Task: estimate the r2SCAN result for diffusion of the O vacancy along the Σ3 (112)[1-10] symmetric tilt grain boundary in rock-salt MgO (defect charge state 0) (remark: this method missed its lab check; not relaxed in its magnetic state).
Answer: minimum migration barrier over directions, relative to the bulk value -1.89 eV and migration barrier in the easiest direction minus the bulk's, plus the segregation energy -2.70 eV

Task: estimate the rev-vdW-DF2 result for HCOOH* → HCOO* + H* on Ru(0001) at an hfac precoverage of 1.3 nm⁻² (1.59 nm² cell, hfac: hexafluoroacetylacetonate) (remark: this method missed its lab check on clean surfaces' barriers; an adsorbed state may be short-lived).
Answer: forward activation barrier from the adsorbed reactant 0.54 eV

Task: estimate the PBEsol ΔSCF on r²SCAN+rVV10 geometries result for a C atom (bonded to H, O and 2 C) of intact adsorbed iPrOH on clean In₀.₅Ga₀.₅As(110) slab (adsorbate coverage of 0.69 per nm²) (remark: not checked against measurements; the alloy is an ordered stand-in).
Answer: shift in C 1s binding energy relative to the C with H, O and 2 C neighbours in gaseous iPrOH -0.50 eV

Task: estimate the HSE06 result for a substitutional scandium impurity at the hafnium site (ScHf) in hafnium zirconate (HfZrO₄) (Pc, #7) (polar orthorhombic phase, Hf and Zr in alternate (001) planes, charge 0, spin 1/2, about C1 symmetry, nucleus: Zr with 7 O at 2.02 to 2.27 Å, 2.27 Å from the atom with the most spin) (remark: a lower, rearranged state exists).
Answer: ⁹¹Zr quadrupole coupling constant CQ -35.0 MHz, ηQ 0.30, Voronoi atomic spin population ρ -0.010 electrons, PAW-sphere s spin population of the atom -0.002 electrons and integrated d spin density inside the atomic PAW sphere -0.007 electrons

Q: What does PBEsol (partly with r²SCAN force constants) + T-matrix and Boltzmann transport give for a substitutional lithium impurity at the silicon site (LiSi) in 3C-carborundum (defect charge -1, spin moment 2 μB, concentration 1·10²⁰ cm⁻³, neglecting scattering by free electrons and holes) (remark: the same calculation in r2SCAN missed its lab check on dopants that give free carriers; the defect's scattering is probably a little low; leaves out scattering by the defect's spin or reorientation; may not be converged in the phonon mesh; rough, as its electronic state depends on the k-points; sensitive to a small gap between the defect's levels)?
A: The κph at T = 200 K is 318 W/m-K, the κph at T = 400 K is 170 W/m-K and the κph at T = 600 K is 120 W/m-K.

Q: What does DD-r²SCAN give for the hydrogen-calcium pair (Hᵢ–Ca_Ga) in β-gallium sesquioxide (C2/m, #12) (energetically preferred configuration in each charge state) (remark: not checked against measurements)?
A: The Ω_rel at q = 0 is 13.2 Å³, the strain derivative of the formation energy in charge state 0 under tensile biaxial strain in the (001) plane is -277 meV/% and the strain derivative of the defect formation energy under uniaxial tension along [100], charge state 0 is -87 meV/%.

Task: estimate the PBE0-D3(BJ)//ωB97X-D3(BJ) result for the gas-phase protolysis WH2Cp2 + CH3CH2OH → WH(CH3CH2O)Cp2 + H2 (remark: the same calculation in ωB97M-V missed its lab check on transition metals' reaction enthalpies).
Answer: ΔHr(T = 298 K) 19.4 kJ/mol

Q: What does TASK on r²SCAN+rVV10 geometries give for 2H-MoS₂:Br (P63/mmc, [Br] = 5.8×10²⁰ cm⁻³, 1.56% of S sites) (no SOC, bulk layered, periodic neutral dopants at the undoped r2SCAN+rVV10 lattice constants, m site) (remark: not checked against measurements; another form is close in energy, and other methods may prefer it)?
A: The shift on doping of the fourth-lowest level into which the conduction band edge splits (majority spin) is 0.047 eV and the spectral weight of the fourth-lowest level into which the conduction band edge splits (majority spin) is 28 %.

Q: What does harmonic transition-state theory on RPBE//rev-vdW-DF2 give for Pt(PF₃)* → Pt* + PF₃* (PtSi(011), b < a < c, Si-terminated, precovered with 10.1 Si nm⁻²) (simulation cell of 1.58 nm² in the surface plane) (remark: the surface itself rearranges; the saddle has no imaginary mode on a rigid slab)?
A: The log10 of the reverse rate constant in s⁻¹ at 300 °C, per site at unit coverages is 8.0.

Q: What does r²SCAN with half a core hole give for an O atom (neighbours In at 2.10 Å (which has 5 O), In at 2.12 Å (5 O), In at 2.25 Å (6 O), In at 2.41 Å (6 O)) in amorphous In-Ga-Zn oxide (In:Ga:Zn = 2:1:1) (defect-free, quenched sample 5, 1 eV broadening, energy scale calibrated to ZnO's measured peak) (remark: not checked against measurements; a learned potential made the glass)?
A: The peak absorption cross section at the oxygen K edge (1st peak out of 2) is 1.53 Mb and the σ_abs at O K-edge peak 2 of 2 is 0.87 Mb.

Q: What does r2SCAN give for a Ga atom (bonded to 4 O; to 5 O without the defect; 2.39 Å from the defect) at an O vacancy holding one H (charge +1; as H on metal; the missing O was bonded to 2 In and 2 Ga; nearest metals Ga at 2.1 Å, In at 2.2 Å, Ga at 2.4 Å, In at 2.9 Å and In at 3.4 Å) in amorphous In-Ga oxide (In:Ga = 1:1) (remark: not checked against measurements; a learned potential made the glass; the structure isn't a minimum in HSE06; without the cell's charged background, about 0.2 eV higher per unit of positive charge; with the core hole its sign may differ)?
A: The Ga 1s binding energy shift without final-state effects, relative to the Ga average in the defect-free film is 0.28 eV and the Ga 1s BE shift (initial state only, same atom, defective minus pristine) is 0.42 eV.

Task: estimate the HSE06 on r²SCAN geometries result for Ir interstitial in a-ZnSnO₃ (charge -1, Fermi level at the gap centre, ⟨lowest-energy site⟩ averaged over the simulation cells) (remark: not checked against measurements; a learned potential made the glass; charge or spin leaves the guest in some cells; an electronic state is unsure).
Answer: solution energy relative to a free Ir atom -2.27 eV

Task: estimate the PBEsol on r²SCAN geometries result for Zr dissolved in pentatitanium trisilicide (Ti₅Si₃) (P6₃/mcm, #193) (chemical potentials bounded by the elemental phases or spontaneous vacancy formation, competing compounds not considered) (remark: the same calculation in r2SCAN missed its lab check; this route is in doubt).
Answer: Ti-rich equilibrium activation enthalpy of diffusion via V_Ti, with its most stable site as the zero of energy 5.88 eV and equilibrium activation energy Q for diffusion via Ti vacancies in the Si-rich limit, measured from its lowest-energy site 4.54 eV

Task: estimate the r2SCAN result for an O atom (bonded to 2 In and 1 Zn; 2.97 Å from the defect) at an O vacancy holding one H (charge +1; as H on metal; the missing O was bonded to 2 In and 1 Zn; nearest metals In at 2.0 Å, Zn at 2.1 Å, In at 2.1 Å, Zn at 2.9 Å and Ga at 3.6 Å) in a-InGaZnO (In:Ga:Zn = 2:1:2) (remark: not checked against measurements; a learned potential made the glass; without the cell's charged background, about 0.2 eV higher per unit of positive charge; with the core hole its sign may differ).
Answer: O 1s binding energy shift without final-state effects, relative to the O average in the defect-free film -0.36 eV and O 1s BE shift (initial state only, same atom, defective minus pristine) 0.35 eV

Q: What does r²SCAN-D4//ωB97X-D3(BJ) give for the abstraction reaction ReCl₅ + SiCl₃ → ReCl₄ + SiCl₄ in the gas phase (remark: the same calculation in ωB97M-V missed its lab check on transition metals' reaction enthalpies; strong spin-orbit coupling is left out)?
A: The ΔHr(T = 298 K) is -164.1 kJ/mol.

Task: estimate the rev-vdW-DF2 result for the reaction H2O2* → OOH* + H* on Ir(111) precovered with 3.1 acac per nm² (1.61 nm² cell, acac: acetylacetonate) (remark: this method missed its lab check on clean surfaces' barriers; the layer has a lower arrangement that the search missed; the search may have missed a lower arrangement of the layer; it binds differently on the clean surface; the clean surface's cell may differ in width).
Answer: transition-state energy relative to that on the clean surface, both referenced to the gas phase 0.15 eV

Task: estimate the r²SCAN-D4//ωB97X-D3(BJ) result for the gas-phase dissociative ionization e⁻ + TaCl4(Me-amd) → TaCl3(Me-amd) + Cl⁺ + 2 e⁻ (Me-amd: N,N'-dimethylacetamidinato) (remark: not checked against measurements).
Answer: thermodynamic energy threshold E_thr at 0 K 17.09 eV

Task: estimate the result of a mean-field microkinetic model on rev-vdW-DF2 (worse than guessing on published processes) for thermal ALD of Ni2Al3 on Al-terminated Ni2Al3(10-11) from Ni(dmap)2, then Al(CH3)2Cl, then H2 (doses: 10 Pa for 2 s then 100 Pa for 10 s then 100 Pa for 10 s, with 5 s purges, dmap: 1-dimethylamino-2-propoxide) (remark: this model missed its lab check; growth from the precursor alone may be false; the precursor already loosens a ligand as it lands; the model has no sink for the precursor's carbon, so any that stays limits growth; saturation is unsure, as dense layers rebuild the surface; no growth of Ni2Al3, with solid C favoured; that may be false, as this functional puts deposition too far uphill).
Answer: net areal density of Al atoms added per cycle at 100 °C 0.00 atoms/nm² and net areal density of Ni atoms added per cycle at 100 °C 0.00 atoms/nm²

Q: What does r2SCAN give for Si3Ge (P-4m2) with Pb on 3.12% of the Ge sites (3.8×10²⁰ cm⁻³) (ordered alloy, periodic array of neutral dopants, at the undoped r2SCAN lattice, no spin-orbit coupling) (remark: the same calculation in HSE06 missed its lab check)?
A: The computed doping-induced band gap change between the host-like band edges is -0.056 eV.

Q: What does LAK on r²SCAN geometries give for a Zn atom (bonded to 4 O; to 5 O without the defect; 3.70 Å from the defect) at an O vacancy with one H 3.3 Å away (charge -1; as H on metal; the missing O was bonded to 3 In and 1 Zn; the metals nearest to the vacant site are In at 1.7 Å, In at 2.1 Å, In at 2.5 Å, In at 2.7 Å and Zn at 3.7 Å) in a-InGaZnO (In:Ga:Zn = 3:1:2) (remark: such values missed their lab check; a learned potential made the glass; it may ionize in a larger cell; metals trap two of the electrons, and in HSE06 such forms are almost never as stable as charge +1)?
A: The ⁶⁷Zn C_Q is -16.3 MHz.

Task: estimate the ωB97X-D3(BJ) result for the homogeneous gas reaction in which SnH₃Cl and AlH₃ swap ligands to yield SnH₄ and AlH₂Cl.
Answer: reaction entropy ΔSr (298 K, 1 bar) -1.6 J/(mol K) and zero-point vibrational energy contribution to the heat of reaction 1.8 kJ/mol

Task: estimate the HSE06 result for an O vacancy near the interface of amorphous HfO2 on amorphous Al2O3 (5.0 Å into the amorphous Al2O3 from interface 1, at a site bonded to 3 Al) (remark: one site in one model; a metastable level; includes a wider rearrangement of the stack; a lower state of another sort isn't counted; not converged with the cell's size; an unsure charge correction; a lower structure may be missing; this method missed its lab check; includes rebonding).
Answer: vertical charge transition level above the VBM of amorphous HfO₂ (charge +2 → +1) 5.35 eV, E_rel (q: +2 → +1, after the vertical transition) 1.51 eV, vertical charge transition level above the VBM of amorphous HfO₂ (charge +1 → +2) 1.62 eV, E_rel (q: +1 → +2, after the vertical transition) 2.22 eV and ΔQ (+2/+1) 5.7 amu^½ Å

Task: estimate the HSE06 result for a substitutional molybdenum impurity at the titanium site (MoTi) in rutile titanium(IV) oxide (charge +1, spin 1/2, about Cs symmetry, nucleus: Ti with 6 O at 1.93 to 2.01 Å, 3.61 Å from the atom with the most spin, mean of 2 alike) (remark: hardly checked against measurements for such a metal; its structure isn't quite that of the measured centre).
Answer: ⁴⁷Ti Fermi contact term a_iso -3.41 MHz and dipolar hyperfine constant T for ⁴⁷Ti (A∥ = a_iso + 2T) -0.44 MHz

Task: estimate the HSE06 on r²SCAN+rVV10 geometries result for polar o-Hf₀.₅Zr₀.₅O₂ with 3.12% of the cations replaced by Sr and 1.56% of the O sites left vacant as compensation (uniform cation-plane-crossing switching path through Pbcm (oxygen crosses), (111) film, ε_biax = +2%, one quasirandom Zr₁₆Hf₁₅SrO₆₃ cell).
Answer: computed energy gap (at the transition state) 4.97 eV